Calculated properties

Crystal & Space group & Method & B$_0$ [GPa] \\
\hline
monoclinic ZrVS$_3$Se & Pm, no. 6 & rVV10 & 38 \\